H4CoO2Br2 (space group C2/m), Se substituting for Br, 1 in 6 by DFT (PBEsol) -> a-axis lattice constant 8.809 Å, unit cell dimension b 8.242 Å, c-axis lattice parameter 3.659 Å, ⟨dNN⟩ (dopant site, 2-fold coordination) 2.299 Å, relative change in mean atomic volume -3.066 %
RhPt3Sb8 (space group No. 148) by r2SCAN meta-GGA -> a-axis lattice constant 9.181 Å, c-axis lattice parameter 11.21 Å, ρ 10.12 g/cc, average distance from each atom to its closest neighbor 2.666 Å, minimum interatomic distance 2.647 Å